## ordered Ga0.5Al0.5P (P3m1), +1.5% uniaxial strain along [11-20]
GFN1-xTB (tight binding) results
strain-induced change in total energy: 1.501 meV/atom
tension-positive uniaxial stress: 1.467 GPa

## Sr2FeCuO6 (Fm-3m), +2.4% uniaxial strain along [111]
revPBE results
magnetization M: 0.34 μ_B/atom

## ZrGeSi2O8 (R3m)
GGA-PBE results
mean atomic volume: 21.4 Å³/atom

## CeCdCuO4 (I4mm)
r²SCAN results
calculated band gap E_g: 0.00 eV

## ErSeTeTl (R3m)
GGA-PBE results
ΔH_f: -1.14 eV atom⁻¹

## CoRuSi2 (P2_1), -4.5% biaxial strain in the (001) plane
vdW-DF-cx results
density of states N(E) averaged over approximately E_F ± 0.2 eV: 0.678 states/eV per atom

## ordered Zr0.25Ti0.75O2 (C222), -1.5% biaxial strain in the (010) plane
GFN1-xTB (tight binding) results
strain-induced change in total energy: 3.074 meV/atom
⟨σ_∥⟩ (tension positive): -2.999 GPa

## ordered InGa0.5Al0.5S3 (P-6m2)
GGA-PBEsol results
directionally averaged hole effective mass (harmonic mean): 0.865 m_e
G_VRH: 30.09 GPa
E_VRH: 80.52 GPa
elastic stiffness constant C11: 117.0 GPa
elastic stiffness constant C12: 82.71 GPa

## C3NbSi2 (P3m1), on the lattice of TiSi2C3
GGA-PBE results
calculated band gap E_g: 0.00 eV

## Ni6S2Si (I4mm), on the lattice of Ni6SiSe2
GGA-PBEsol results
density of states N(E) averaged over approximately E_F ± 0.2 eV: 0.620 states/eV per atom

## In2PAs (P-4m2)
PW91 results
remark: doubtful: the k-mesh, or the interpolation on it, may be too coarse; without LO-TO splitting
top zone-centre optical mode: 281 cm-1

## AlP (P6_3mc), on the lattice of AlAs
GGA-PBEsol results
calculated minimum direct energy gap: 1.980 eV
experiment: unstrained AlP (zincblende, F-43m): smallest direct gap 3.63 eV (at zone centre, extrapolated to 0 K)

## HfPb3Se9Zr2 (P3m1), at 2 GPa
r²SCAN results
calculated band gap E_g: 0.37 eV

## Li4GdCu5Cd2 (P4/mbm)
PBE+U results
mean atomic volume: 16.0 Å³/atom

## Co2IrNiSi8 (C2/m)
GGA-PBEsol results
ΔH_f: -0.56 eV atom⁻¹

## Al2BaHfO6 (P4/mmm)
r²SCAN results
calculated band gap E_g: 2.50 eV